Simulation summary

the reaction BH2* → BH* + H* on Ru(0001) was studied in rev-vdW-DF2 (remark: this method missed its lab check), where its forward activation barrier from the adsorbed reactant equals 0.19 eV.